Simulation summary

formula, symmetry, case, functional, remark, result
Pb₁₅MnS₄₈, "P1, No. 1", -, r2SCAN+rVV10, -, calculated band gap 0.29 eV
Bi₂Mn₂O₇, "I4̄2d, No. 122", -, r2SCAN meta-GGA, -, mean atomic volume 11.9 Å³ per atom
TcFe₈, "Fmmm, No. 69", (110) facet, r2SCAN meta-GGA, -, E_vac − EF 4.11 eV
Hf₅N₂, "C2/c, No. 15", (510) facet, r2SCAN+rVV10, -, surface energy γ 2.33 J m⁻²
Mg₃HgTe₄, "I4̄2m, No. 121", -, HSE06 hybrid DFT, -, "calculated smallest direct band-gap energy Eg,dir 2.24 eV; calculated band gap including spin-orbit coupling 1.96 eV"
Na2HgSiTe4, C2, -, r2SCAN+rVV10, -, total magnetic moment per atom 0.00 Bohr magnetons per atom
LaAsTe, "Pnma, No. 62", -, HSE06 hybrid DFT, -, "calculated smallest direct band-gap energy Eg,dir 0.49 eV; calculated band gap including spin-orbit coupling 0.40 eV; theoretical density 6.65 g/cm3; energy relative to competing phases -51 meV atom⁻¹"
Co₂HfGa, "Fm3̄m, No. 225", -, r2SCAN meta-GGA, -, lowest antisite pair formation energy 2.22 eV
Ni₂Se, "Cmcm, No. 63", -, r2SCAN+rVV10, -, energy cost of exfoliation per unit area (ΔE_exf) 29.5 meV/Å^2; non-dispersion part of the exfoliation energy 8.58 meV/Å^2
MgSn(BO3)2, R-3, -, HSE06 hybrid DFT, -, smallest HSE06 direct gap between the first and second conduction bands near the band edge (up to 5 eV) 2.68 eV
VWO₄, "Pbcn, No. 60", -, r2SCAN meta-GGA, -, mean atomic volume 10.5 Å³ per atom
CsAlTe₃, "P2₁/c, No. 14", -, r2SCAN meta-GGA, -, incompressibility 10 GPa
CuCd₂GaS₄, "I4̄, No. 82", elements: metals, r2SCAN meta-GGA, -, lowest antisite pair formation energy 0.32 eV
Mn2FeSn, Imm2, -, r2SCAN meta-GGA, -, theoretical density 7.70 g/cm3; energy relative to competing phases 58 meV atom⁻¹; atomization energy per atom 3.58 eV/atom; total DOS at the Fermi energy 0.49 per eV per atom
Heusler Ru₂NbAl, -, -, r2SCAN+rVV10, -, theoretical density 9.24 g/cm3; energy relative to competing phases -184 meV atom⁻¹; atomization energy per atom 6.71 eV/atom; total DOS at the Fermi energy 0.04 per eV per atom
Sc₂PdAl, "Fm3̄m, No. 225", (311) facet, r2SCAN meta-GGA, perhaps lowered by a distortion, surface energy γ 1.46 J m⁻²
Zr₄CuP, "P4/mcc, No. 124", -, r2SCAN meta-GGA, -, mean atomic volume 18.9 Å³ per atom
CsNi₂Se₂, "C2/m, No. 12", spin-unpolarized, r2SCAN+rVV10, -, theoretical density 6.13 g/cm3; atomization energy per atom 3.82 eV/atom; total DOS at the Fermi energy 1.099 per eV per atom
CaPr₂Te₄, "I4̄2d, No. 122", -, HSE06 hybrid DFT, 4f levels left out, "calculated smallest direct band-gap energy Eg,dir 1.74 eV; calculated band gap including spin-orbit coupling 1.44 eV"
Hf₂TiO₆, "P4₂/mnm, No. 136", -, HSE06 hybrid DFT, -, "calculated smallest direct band-gap energy Eg,dir 4.38 eV"
Ni₆InSi, "P4/mmm, No. 123", -, r2SCAN meta-GGA, the magnetic order is undecided, total magnetic moment per atom 0.00 Bohr magnetons per atom
Cd₂Ge₂AsP₃, "C2, No. 5", start: r²SCAN, G0W0@r2SCAN, -, G0W0-corrected r2SCAN minimum direct band gap 1.33 eV; offset of the smallest direct gap above the band gap in G0W0 starting from r2SCAN 0.00 eV
Co3S4, Fd-3m, interstitial P, r2SCAN meta-GGA, with one Co atom pushed out of its site, relaxation volume of one P interstitial 8.9 Å3
TiSeBr, "P2₁/m, No. 11", -, r2SCAN+rVV10, -, calculated band gap 0.00 eV
MnCoAl, I4mm, (103) surface, r2SCAN meta-GGA, -, surface energy γ 2.02 J m⁻²
Sr₂MgAg₂, "C2/c, No. 15", -, "r2SCAN, at 300 K with vibrations", -, V(300 K) from r2SCAN with phonon contributions 30.00 Å³ per atom
YVO4, I41/amd, (310) surface, r2SCAN meta-GGA, -, surface energy γ 0.81 J m⁻²
NbMn₃Pd₁₂, "P4/mmm, No. 123", -, r2SCAN meta-GGA, -, mean atomic volume 15.1 Å³ per atom
ZrCo₄Al, "F4̄3m, No. 216", -, r2SCAN meta-GGA, -, lowest antisite pair formation energy 0.22 eV
FeIr₂, "Immm, No. 71", (013) facet, r2SCAN meta-GGA, -, E_vac − EF 5.31 eV
Mg₄CdTe₅, "I4̄, No. 82", -, G0W0 with spin-orbit coupling, -, calculated band gap 3.37 eV
TaTe₅, "Cmcm, No. 63", -, r2SCAN+D4, -, energy cost of exfoliation per unit area (ΔE_exf) 14.49 meV/Å^2